## WAs2Te2 in R3m, (10-17) surface
r²SCAN+rVV10 results
remark: may be polar
surface energy γ: 0.81 J/m2

## tetragonal AlScTeO6 in P4_2nm, no. 102
r2SCAN results
ΔEf: -2.49 eV/atom

## CaAl2Si2-type Mg2BaAs2
r2SCAN results
computed E_gap: 1.44 eV

## monoclinic Mo2Bi6TeO18 in Pc, no. 7
r²SCAN, at 0 K, by one route results
spontaneous polarization Ps: 59.8 μC cm⁻²